Cs2BiCuBr6 in Fm-3m, element: Cu, temperature: 600, vacancies: 0 by PET-MAD, by classical dynamics (remark: an upper limit) -> log₁₀ of the copper tracer diffusion coefficient D* (or its upper limit) in the pristine crystal at 600 K, from MD with a universal interatomic potential -6.22 cm²/s, base-10 logarithm of the copper ionic conductivity (or its upper limit) in the pristine crystal at 600 K from molecular dynamics with a universal interatomic potential -2.33 S/cm
RbCu₃S₂ in C2/m, element: Cu, temperature: 600, vacancies: 0 by PET-MAD, by classical dynamics (remark: an upper limit) -> log₁₀ of the copper tracer diffusion coefficient D* (or its upper limit) in the pristine crystal at 600 K, from MD with a universal interatomic potential -7.51 cm²/s, base-10 logarithm of the copper ionic conductivity (or its upper limit) in the pristine crystal at 600 K from molecular dynamics with a universal interatomic potential -2.14 S/cm